According to DFT (LDA), an atomically thin sheet of orthorhombic WSSe (#58) (N = 3 layers) has an electron affinity (EA) of 4.1 eV. At the DFT-PBEsol level, the (110) surface plane of orthorhombic Cu2HgSiS2Se2 (#42) (5.6 Å slab) shows an electron affinity (EA) of 5.0 eV. According to HSE12, the (010) surface plane of monoclinic MgCu2SiSSe3 (#8) (11.9 Å slab) has an electron affinity (EA) of 3.5 eV. According to r2SCAN+D3(BJ), an atomically thin sheet of monoclinic HfPt4S2Se8 (#8) (1 monolayer) has an electron affinity (EA) of 4.6 eV. At the DFT (LDA) level, the (010) surface plane of monoclinic Ga2Al3AsSb4 (#8) (6.4 Å slab) shows an electron affinity (EA) of 4.9 eV. At the HSEsol+SOC level, the (11-20) surface plane of rhombohedral Ba2AuP (#166) (13.9 Å slab) shows an electron affinity (EA) of 2.6 eV. According to HSE12, the (010) surface plane of monoclinic Hg2Zn2STe3 (#8) (4.3 Å slab) has an electron affinity (EA) of 3.1 eV. According to r2SCAN-L, a sheet of Ga4Se3S (C2/m) (2 layers) has an electron affinity (EA) of 3.8 eV. According to optB88-vdW, an atomically thin sheet of monoclinic InBiS (#12) (N = 3 layers) has an electron affinity (EA) of 4.1 eV. According to PBEsol+D3, the (100) surface plane of monoclinic Ga4AlN3P2 (#5) (11.5 Å slab) has an electron affinity (EA) of 4.8 eV. At the r2SCAN+rVV10 level, a sheet of W3MoS7Se (Pm) (2 layers) (remark: doubtful) shows an electron affinity (EA) of 4.0 eV. According to DFT-HSE06, the (001) surface plane of monoclinic AgFeO2 (#15) (9.9 Å slab) (remark: doubtful) has an electron affinity (EA) of 3.5 eV. According to HISS, the (100) surface plane of monoclinic RbKSb2S4 (#5) (15.2 Å slab) has an electron affinity (EA) of 2.5 eV. According to HSE06+D3(BJ), a sheet of In7GaSe8 (Cm) (2 layers) (remark: doubtful) has an electron affinity (EA) of 4.2 eV. According to DFT-PBEsol, the (010) surface plane of monoclinic ScBi2S4Cl (#12) (3.9 Å slab) has an electron affinity (EA) of 4.5 eV. At the HSEsol level, an atomically thin sheet of monoclinic InSbS (#12) (N = 4 layers) shows an electron affinity (EA) of 3.8 eV. According to DFT-r2SCAN, an atomically thin sheet of In2TeSe (remark: doubtful) has an electron affinity (EA) of 4.4 eV. According to vdW-DF, an atomically thin sheet of rhombohedral Sc2Se3 (#166) (N = 3 layers) has an electron affinity (EA) of 4.8 eV. According to r2SCAN+rVV10, the (010) surface plane of orthorhombic ZrTi2GeO8 (#35) (9.9 Å slab) has an electron affinity (EA) of 5.9 eV. At the DFT (LDA) level, an atomically thin sheet of orthorhombic Ge2STe (#26) (N = 2 layers) (remark: doubtful) shows an electron affinity (EA) of 3.8 eV. At the BLYP level, the (110) surface plane of cubic Ba2SrSeO6 (#225) (5.9 Å slab) shows an electron affinity (EA) of 1.7 eV. According to DFT-HSE06, the (11-20) surface of Al4P3As (P3m1) (3.9 Å film) has an electron affinity (EA) of 3.5 eV. At the DFT-HSE06 level, the (100) surface plane of tetragonal In2Al3Sb5 (#119) (6.7 Å slab) shows an electron affinity (EA) of 4.6 eV. According to HSE12s+SOC, a sheet of Y2CI2 (P-3m1) (1 layer) has an electron affinity (EA) of 4.5 eV.